{"formula": "La6N2O2SeS3", "sg": "Cm", "xc": "DFT-r2SCAN", "mass density [g/cm^3]": 5.382, "average nearest-neighbor distance [Å]": 2.514, "lattice parameter a [Å]": 16.05, "lattice parameter b [Å]": 4.102, "cell length c [Å]": 10.10, "interaxial angle β in the conventional cell [degrees]": 97.68}